| Formula | Symmetry | System | Functional | Result |
|---|---|---|---|---|
| Sr2Pd4GeAs3 | P-4m2, no. 115 | V(Sr)^×, 30-atom supercell | GGA-PBEsol | mean density of states in a window of roughly ±0.4 eV centred on E_F 0.534 states/eV per atom |
| Cd5SSeTe3 | P1, no. 1 | In(Cd) (next to 1 S, 2 Se and 1 Te), site fraction 1/15 | GGA-PBEsol | calculated energy separation between the highest filled and lowest empty states 0.000 eV |
| K2PbSSe | P-1, no. 2 | As(Se), site fraction 1/6 | LDA | calculated largest energy gap near the Fermi level 0.729 eV; calculated energy separation between the highest filled and lowest empty states 0.022 eV |
| InGa6As4Sb3 | P1 | neutral Sb-on-As antisite (site 1 of 4), 28-atom cell | PBE0+SOC | calculated largest energy gap near the Fermi level 1.074 eV; calculated energy separation between the highest filled and lowest empty states 1.074 eV |
| orthorhombic LaYO3 | Pnma, no. 62 | Ba(Y), with 25% barium | PBEsol0 | calculated largest energy gap near the Fermi level 3.121 eV; calculated energy separation between the highest filled and lowest empty states 3.011 eV; total magnetic moment per cell 1 Bohr magnetons; maximum local spin moment 0.477 Bohr magnetons |
| LaScO3 | P-6m2, no. 187 | (11-20) surface, thickness t = 17.8 Å | MACE-MPA-0 (machine-learned potential) | surface energy γ 1.72 J/m2 |
| Fr3RbCuAg3 | Fmmm | - | GGA-PBEsol | B_0 10 GPa |
| SrBiO2Cl | P2_1/m, no. 11 | (010) surface, thickness t = 8.4 Å | HSEsol | IP 6.30 eV |